First-principles data

## gas-phase reaction InMe2(nBu) → InMe2 + nBu
a collision-limit estimate on ωB97M(2)//PBE0-D3(BJ) results
remark: not checked against measurements
log10 of the upper limit to the high-pressure-limit rate constant (s⁻¹) at 200 °C: -8.6
log10 of the upper limit to the high-pressure-limit rate constant (s⁻¹) at 300 °C: -3.6
log10 of the upper limit to the high-pressure-limit rate constant (s⁻¹) at 400 °C: -0.2

## gas-phase reaction Hf(NMe2)3(OH) → Hf(NMe2)3 + OH
a collision-limit estimate on ωB97M-V//PBE0-D3(BJ) results
remark: not checked against measurements
log10 of the upper limit to the high-pressure-limit rate constant (s⁻¹) at 200 °C: -44.7
log10 of the upper limit to the high-pressure-limit rate constant (s⁻¹) at 300 °C: -34.0
log10 of the upper limit to the high-pressure-limit rate constant (s⁻¹) at 400 °C: -26.4

## gas-phase reaction SiF3(NHEt) → SiF3 + NHEt
a collision-limit estimate on PBE0-D3(BJ) results
remark: not checked against measurements
log10 of the upper limit to the high-pressure-limit rate constant (s⁻¹) at 200 °C: -30.5
log10 of the upper limit to the high-pressure-limit rate constant (s⁻¹) at 300 °C: -21.9
log10 of the upper limit to the high-pressure-limit rate constant (s⁻¹) at 400 °C: -15.8

## the gas-phase reaction Al(SiH3)Cl2 → Al(SiH3)Cl + Cl
a collision-limit estimate on ωB97M(2)//PBE0-D3(BJ) results
remark: not checked against measurements
log10 of the upper limit to the high-pressure-limit rate constant (s⁻¹) at 200 °C: -36.1
log10 of the upper limit to the high-pressure-limit rate constant (s⁻¹) at 300 °C: -26.7
log10 of the upper limit to the high-pressure-limit rate constant (s⁻¹) at 400 °C: -20.2

## gas-phase reaction Zr(iPr)(OMe)3 → Zr(OMe)3 + iPr
a collision-limit estimate on r2SCAN-D4//PBE0-D3(BJ) results
remark: not checked against measurements
log10 of the upper limit to the high-pressure-limit rate constant (s⁻¹) at 200 °C: -5.6
log10 of the upper limit to the high-pressure-limit rate constant (s⁻¹) at 300 °C: -1.1
log10 of the upper limit to the high-pressure-limit rate constant (s⁻¹) at 400 °C: 2.0

## gas-phase reaction BMe(NH2)2 → BMe(NH2) + NH2
a collision-limit estimate on ωB97M(2)//PBE0-D3(BJ) results
remark: not checked against measurements
log10 of the upper limit to the high-pressure-limit rate constant (s⁻¹) at 200 °C: -40.4
log10 of the upper limit to the high-pressure-limit rate constant (s⁻¹) at 300 °C: -30.1
log10 of the upper limit to the high-pressure-limit rate constant (s⁻¹) at 400 °C: -22.8

## gas-phase reaction SnI2 → SnI + I
a collision-limit estimate on CCSD(T)//PBE0-D3(BJ) results
remark: not checked against measurements; spin-orbit coupling is treated only roughly
log10 of the upper limit to the high-pressure-limit rate constant (s⁻¹) at 200 °C: -12.0
log10 of the upper limit to the high-pressure-limit rate constant (s⁻¹) at 300 °C: -7.2
log10 of the upper limit to the high-pressure-limit rate constant (s⁻¹) at 400 °C: -3.8

## the gas-phase reaction Si(NH2)3(NMe2) → Si(NH2)3 + NMe2
a collision-limit estimate on r2SCAN-D4//PBE0-D3(BJ) results
remark: not checked against measurements
log10 of the upper limit to the high-pressure-limit rate constant (s⁻¹) at 200 °C: -21.1
log10 of the upper limit to the high-pressure-limit rate constant (s⁻¹) at 300 °C: -13.8
log10 of the upper limit to the high-pressure-limit rate constant (s⁻¹) at 400 °C: -8.8

## gas-phase reaction [ZnH(OMe)]2 → 2 ZnH(OMe)
a collision-limit estimate on ωB97M-V//PBE0-D3(BJ) results
remark: not checked against measurements
log10 of the upper limit to the high-pressure-limit rate constant (s⁻¹) at 200 °C: -1.0
log10 of the upper limit to the high-pressure-limit rate constant (s⁻¹) at 300 °C: 2.2
log10 of the upper limit to the high-pressure-limit rate constant (s⁻¹) at 400 °C: 4.4

## the gas-phase reaction AuCl(SMe2) → AuCl + Me2S
a collision-limit estimate on PBE0-D3(BJ) results
remark: not checked against measurements
log10 of the upper limit to the high-pressure-limit rate constant (s⁻¹) at 200 °C: -6.2
log10 of the upper limit to the high-pressure-limit rate constant (s⁻¹) at 300 °C: -2.1
log10 of the upper limit to the high-pressure-limit rate constant (s⁻¹) at 400 °C: 0.8

## the gas-phase reaction BCl2(Me-amd) → BCl(Me-amd) + Cl, Me-amd: N,N'-dimethylacetamidinato
a collision-limit estimate on CCSD(T)//PBE0-D3(BJ) results
remark: not checked against measurements
log10 of the upper limit to the high-pressure-limit rate constant (s⁻¹) at 200 °C: -30.2
log10 of the upper limit to the high-pressure-limit rate constant (s⁻¹) at 300 °C: -21.9
log10 of the upper limit to the high-pressure-limit rate constant (s⁻¹) at 400 °C: -16.0

## gas-phase reaction ZrBr(NMe2)3 → Zr(NMe2)3 + Br
a collision-limit estimate on CCSD(T)//PBE0-D3(BJ) results
remark: not checked against measurements
log10 of the upper limit to the high-pressure-limit rate constant (s⁻¹) at 200 °C: -34.3
log10 of the upper limit to the high-pressure-limit rate constant (s⁻¹) at 300 °C: -25.4
log10 of the upper limit to the high-pressure-limit rate constant (s⁻¹) at 400 °C: -19.1

## gas-phase reaction Rh(Me-amd)(cod) → Rh(cod) + Me-amd, Me-amd: N,N'-dimethylacetamidinato, cod: 1,5-cyclooctadiene
a collision-limit estimate on r2SCAN-D4//PBE0-D3(BJ) results
remark: not checked against measurements
log10 of the upper limit to the high-pressure-limit rate constant (s⁻¹) at 200 °C: -20.2
log10 of the upper limit to the high-pressure-limit rate constant (s⁻¹) at 300 °C: -13.0
log10 of the upper limit to the high-pressure-limit rate constant (s⁻¹) at 400 °C: -8.0

## gas-phase reaction ZrF4 → ZrF3 + F
a collision-limit estimate on ωB97M(2)//PBE0-D3(BJ) results
remark: not checked against measurements
log10 of the upper limit to the high-pressure-limit rate constant (s⁻¹) at 200 °C: -53.9
log10 of the upper limit to the high-pressure-limit rate constant (s⁻¹) at 300 °C: -41.5
log10 of the upper limit to the high-pressure-limit rate constant (s⁻¹) at 400 °C: -32.8

## gas-phase reaction PCl → P + Cl
a collision-limit estimate on PBE0-D3(BJ) results
remark: not checked against measurements
log10 of the upper limit to the high-pressure-limit rate constant (s⁻¹) at 200 °C: -22.7
log10 of the upper limit to the high-pressure-limit rate constant (s⁻¹) at 300 °C: -16.1
log10 of the upper limit to the high-pressure-limit rate constant (s⁻¹) at 400 °C: -11.5

## the gas-phase reaction ZrCl3(OSiMe3) → ZrCl3 + OSiMe3
a collision-limit estimate on PBE0-D3(BJ) results
remark: not checked against measurements
log10 of the upper limit to the high-pressure-limit rate constant (s⁻¹) at 200 °C: -41.0
log10 of the upper limit to the high-pressure-limit rate constant (s⁻¹) at 300 °C: -30.5
log10 of the upper limit to the high-pressure-limit rate constant (s⁻¹) at 400 °C: -23.1

## gas-phase reaction RhCp(CO)(PF3) → RhCp(CO) + PF3
a collision-limit estimate on ωB97M-V//PBE0-D3(BJ) results
remark: not checked against measurements; a ground state's spin is unsure
log10 of the upper limit to the high-pressure-limit rate constant (s⁻¹) at 200 °C: -5.6
log10 of the upper limit to the high-pressure-limit rate constant (s⁻¹) at 300 °C: -1.2
log10 of the upper limit to the high-pressure-limit rate constant (s⁻¹) at 400 °C: 1.8

## the gas-phase reaction NbHF4 → NbF4 + H
a collision-limit estimate on CCSD(T)//PBE0-D3(BJ) results
remark: not checked against measurements
log10 of the upper limit to the high-pressure-limit rate constant (s⁻¹) at 200 °C: -9.1
log10 of the upper limit to the high-pressure-limit rate constant (s⁻¹) at 300 °C: -4.6
log10 of the upper limit to the high-pressure-limit rate constant (s⁻¹) at 400 °C: -1.4

## the gas-phase reaction SnCl3 → SnCl2 + Cl
a collision-limit estimate on PBE0-D3(BJ) results
remark: not checked against measurements
log10 of the upper limit to the high-pressure-limit rate constant (s⁻¹) at 200 °C: -4.6
log10 of the upper limit to the high-pressure-limit rate constant (s⁻¹) at 300 °C: -0.9
log10 of the upper limit to the high-pressure-limit rate constant (s⁻¹) at 400 °C: 1.6

## gas-phase reaction AsCl2(SMe) → AsCl2 + SMe
a collision-limit estimate on CCSD(T)//PBE0-D3(BJ) results
remark: not checked against measurements
log10 of the upper limit to the high-pressure-limit rate constant (s⁻¹) at 200 °C: -7.6
log10 of the upper limit to the high-pressure-limit rate constant (s⁻¹) at 300 °C: -3.1
log10 of the upper limit to the high-pressure-limit rate constant (s⁻¹) at 400 °C: 0.1

## the gas-phase reaction TiCl2(NH2)2 → TiCl(NH2)2 + Cl
a collision-limit estimate on CCSD(T)//PBE0-D3(BJ) results
remark: not checked against measurements
log10 of the upper limit to the high-pressure-limit rate constant (s⁻¹) at 200 °C: -28.7
log10 of the upper limit to the high-pressure-limit rate constant (s⁻¹) at 300 °C: -20.7
log10 of the upper limit to the high-pressure-limit rate constant (s⁻¹) at 400 °C: -15.2

## gas-phase reaction Fe(CO)4(SMe2) → Fe(CO)3(SMe2) + CO
a collision-limit estimate on r2SCAN-D4//PBE0-D3(BJ) results
remark: not checked against measurements; a ground state's spin is unsure
log10 of the upper limit to the high-pressure-limit rate constant (s⁻¹) at 200 °C: 1.7
log10 of the upper limit to the high-pressure-limit rate constant (s⁻¹) at 300 °C: 4.9
log10 of the upper limit to the high-pressure-limit rate constant (s⁻¹) at 400 °C: 7.1

## gas-phase reaction MgCp2(NH2Me) → MgCp2 + MeNH2
a collision-limit estimate on ωB97M-V//PBE0-D3(BJ) results
remark: not checked against measurements; at the collision or kT/h limit
log10 of the upper limit to the high-pressure-limit rate constant (s⁻¹) at 300 °C: 13.1

## gas-phase reaction MgCp(SMe) → MgCp + SMe
a collision-limit estimate on r2SCAN-D4//PBE0-D3(BJ) results
remark: not checked against measurements
log10 of the upper limit to the high-pressure-limit rate constant (s⁻¹) at 200 °C: -16.2
log10 of the upper limit to the high-pressure-limit rate constant (s⁻¹) at 300 °C: -10.3
log10 of the upper limit to the high-pressure-limit rate constant (s⁻¹) at 400 °C: -6.2

## gas-phase reaction P(iPr)3 → P(iPr)2 + iPr
a collision-limit estimate on ωB97M(2)//PBE0-D3(BJ) results
remark: not checked against measurements
log10 of the upper limit to the high-pressure-limit rate constant (s⁻¹) at 200 °C: -10.4
log10 of the upper limit to the high-pressure-limit rate constant (s⁻¹) at 300 °C: -5.0
log10 of the upper limit to the high-pressure-limit rate constant (s⁻¹) at 400 °C: -1.2

## gas-phase reaction Ti(MeCp)I3 → Ti(MeCp)I2 + I
a collision-limit estimate on ωB97M-V//PBE0-D3(BJ) results
remark: not checked against measurements; unsure, as CCSD(T) disagrees
log10 of the upper limit to the high-pressure-limit rate constant (s⁻¹) at 200 °C: -2.0
log10 of the upper limit to the high-pressure-limit rate constant (s⁻¹) at 300 °C: 1.4
log10 of the upper limit to the high-pressure-limit rate constant (s⁻¹) at 400 °C: 3.8

## the gas-phase reaction Hf(OMe)3(OEt) → Hf(OMe)3 + OEt
a collision-limit estimate on ωB97M(2)//PBE0-D3(BJ) results
remark: not checked against measurements
log10 of the upper limit to the high-pressure-limit rate constant (s⁻¹) at 200 °C: -32.7
log10 of the upper limit to the high-pressure-limit rate constant (s⁻¹) at 300 °C: -23.2
log10 of the upper limit to the high-pressure-limit rate constant (s⁻¹) at 400 °C: -16.5

## gas-phase reaction Sb(tBu)Cl2 → SbCl2 + tBu
a collision-limit estimate on r2SCAN-D4//PBE0-D3(BJ) results
remark: not checked against measurements
log10 of the upper limit to the high-pressure-limit rate constant (s⁻¹) at 200 °C: -1.0
log10 of the upper limit to the high-pressure-limit rate constant (s⁻¹) at 300 °C: 2.6
log10 of the upper limit to the high-pressure-limit rate constant (s⁻¹) at 400 °C: 5.2

## gas-phase reaction Hf(NMe2)4 → Hf(NMe2)3 + NMe2
a collision-limit estimate on ωB97M-V//PBE0-D3(BJ) results
remark: not checked against measurements
log10 of the upper limit to the high-pressure-limit rate constant (s⁻¹) at 200 °C: -24.1
log10 of the upper limit to the high-pressure-limit rate constant (s⁻¹) at 300 °C: -16.5
log10 of the upper limit to the high-pressure-limit rate constant (s⁻¹) at 400 °C: -11.2

## gas-phase reaction ZrCpI3 → ZrCpI2 + I
a collision-limit estimate on r2SCAN-D4//PBE0-D3(BJ) results
remark: not checked against measurements
log10 of the upper limit to the high-pressure-limit rate constant (s⁻¹) at 200 °C: -17.4
log10 of the upper limit to the high-pressure-limit rate constant (s⁻¹) at 300 °C: -11.5
log10 of the upper limit to the high-pressure-limit rate constant (s⁻¹) at 400 °C: -7.3

## gas-phase reaction ZrHCl3 → ZrHCl2 + Cl
a collision-limit estimate on ωB97M-V//PBE0-D3(BJ) results
remark: not checked against measurements
log10 of the upper limit to the high-pressure-limit rate constant (s⁻¹) at 200 °C: -37.2
log10 of the upper limit to the high-pressure-limit rate constant (s⁻¹) at 300 °C: -27.7
log10 of the upper limit to the high-pressure-limit rate constant (s⁻¹) at 400 °C: -21.0

## gas-phase reaction [Ga(NMe2)3]2 → 2 Ga(NMe2)3
a collision-limit estimate on ωB97M(2)//PBE0-D3(BJ) results
remark: not checked against measurements
log10 of the upper limit to the high-pressure-limit rate constant (s⁻¹) at 200 °C: 2.5
log10 of the upper limit to the high-pressure-limit rate constant (s⁻¹) at 300 °C: 5.5
log10 of the upper limit to the high-pressure-limit rate constant (s⁻¹) at 400 °C: 7.7